With WC, we obtain for RuNiAl2 in P4/mmm (shear strain of +4.5% between the [100] and [001] directions) an electronic density of states near the Fermi level (within about 0.2 eV) of 0.350 states/eV per atom and a ⟨v_F⟩ of 5.276 10⁵ m/s.
Calculations on Mo2Ru3 in P-3m1 (P = 10 GPa) with DFT (PBE) yield an electronic density of states near the Fermi level (within about 0.2 eV) of 0.955 states/eV per atom.